Computed values

r²SCAN on r²SCAN+rVV10 geometries gives W-substituted 2H-MoSe<sub>2</sub> (P63/mmc, 4.17% of Mo replaced, N_W = 6.7×10²⁰ cm⁻³) (layered crystal in bulk form, neutral dopant superlattice, r2SCAN+rVV10 cell parameters of the undoped host, SOC excluded) (remark: not checked against measurements) an Ω<sub>cell</sub> × rms electron–dopant matrix element M<sub>kk</sub>′ for k and k′ 0.63 Å⁻¹ apart at 0.01 eV from the band edge of 6 eV Å³.